Within r2SCAN meta-GGA, one Ag interstitial in organosilicate glass (SiCOH) with one CH3 per Si (charge state -1, averaged over the lowest-energy site in each cell) (remark: this method missed its lab check; the glass is a bond-switching model) is found to have a shortest Ag–X distance (X = any atom) of 1.82 Å.